Computed values

At the r2SCAN on HSE06 geometries level, Cr at a substitutional site (CrC) in diamond (carbon) (charge -1, spin 1/2, about D2d symmetry, nucleus: Cr with 12 C at 1.78 to 2.57 Å, part of the defect and with the most spin) (remark: transition-metal guests' couplings missed their lab check; the orbital term is left out, and may be large; in a test radical the isotropic part was over 25% off the all-electron value) shows a b(⁵³Cr) (hyperfine convention A∥ = a<sub>iso</sub> + 2b) of -20.3 MHz.